DFT-r2SCAN run on one fluorine atom introduced into the amorphous Ti47N33O20 structure, mean over cells, at the most stable site (remark: a most stable site has a host atom moved to another place, and a lower one may have been missed; a learned potential made the glass) finished: fluorine–host closest-approach distance = 2.02 Å, coordination number of F = 2.7